Simulation summary

Q: What does PET-MAD-S 1.6 (machine-learned potential) give for CdCa$_2$AsSb in Cmc2$_1$, orthorhombic?
A: The polycrystalline shear modulus in the Voigt-Reuss-Hill approximation is 26.21 GPa, the Young's modulus (Voigt–Reuss–Hill average) is 64.83 GPa, the ν$_H$ is 0.237, the isotropic aggregate V$_P$ is 4.040 km/s, the speed of sound (shear waves, polycrystal) is 2.373 km/s and the Debye characteristic temperature from elastic data is 258.6 K.

Task: estimate the PET-OMat-S (machine-learned potential) result for VCa$_2$O$_4$ in Pbam, orthorhombic.
Answer: polycrystalline shear modulus in the Voigt-Reuss-Hill approximation 71.18 GPa, Young's modulus (Voigt–Reuss–Hill average) 180.2 GPa, ν$_H$ 0.266, isotropic aggregate V$_P$ 7.717 km/s, speed of sound (shear waves, polycrystal) 4.357 km/s and Debye characteristic temperature from elastic data 624.3 K